{"formula": "bare Mo(110) versus amorphous Si3N4 with surface densities of 4.3 nm⁻² NH2 and 4.3 nm⁻² NH", "case": "initial uptake of bis(ethylbenzene)molybdenum after the inhibitor ethanol (100 Pa; a full layer wherever it stays), p_precursor = 10 Pa", "xc": "transition-state theory on optB88-vdW//r2SCAN+rVV10 (no better than guessing on published processes)", "remark": "r2SCAN+rVV10 missed its lab check on sticking probabilities; first steps on ideal surfaces, not a film's selectivity; one patch of a glass that a learned potential made; the slab has a lower form; this approach missed its lab check on selectivity; uptake on Mo(110) is rough; uptake on Si3N4 is rough", "log10 of the uptake rate on Mo(110) over that on Si3N4 (150 °C)": 3.0, "log10 of the uptake rate on Mo(110) over that on Si3N4 (250 °C)": 2.6, "log10 of the uptake rate on Mo(110) over that on Si3N4 (350 °C)": 2.3}